Computed values

formula	space group	case	theory	remark	q_min (lowest stable charge state) [e]
cubic aluminium phosphide	-	Li_Al center	HSE06 hybrid DFT	a further charge may be stable	-2
galena (PbS)	Fm-3m	Sn on S's site	DD-RSH-CAM	a further charge may be stable; a charge may not be stable; a lower state may be missing; this method missed its lab check	-2
scandium aluminum nitride ScAl₇N₈	Cm, No. 8	K_Al center, ordered compound, not a random alloy, Wyckoff site 2a, 4 × N at d_avg = 1.91 Å	DD-RSH-CAM	a lower state may be missing; a further charge may be stable	-2
HfZrO4	P-1	Ca on Zr's site, an ordered alloy	HSE06 hybrid DFT	-	-2
zirconium orthosilicate	I4₁/amd, No. 141	K_Si center	DD-RSH-CAM	-	-3
zinc(II) oxide	-	Ru_Zn center	HSE06 hybrid DFT	-	0.00
wurtzite beryllia	P6₃mc, No. 186	Er_Be center	DD-RSH-CAM	this method missed its lab check	-5
gallium aluminum antimonide GaAlSb₂	P4̄m2, No. 115	Ir_Al center, atomically ordered alloy	HSE06 hybrid DFT	a charge may not be stable	-2
Al4Sb3As	P-43m	interstitial P, an ordered alloy	r2SCAN+rVV10 with HSE06 band edges	a lower state may be missing; a further charge may be stable	-1
S₃SeZn₄	P4̄3m, No. 215	Pdᵢ center, atomically ordered alloy	r2SCAN with HSE06 band edges	a lower state may be missing	0.00
Aurivillius-phase SBT	Cmc2₁, No. 36	Li_Bi center	r2SCAN with HSE06 band edges	a charge may not be stable; a further charge may be stable	-2
Dy2O3	Ia-3	Ru on Dy's site, on the 8a site with 6 O neighbours at a mean 2.28 Å	HSE06 hybrid DFT	a charge may not be stable	-3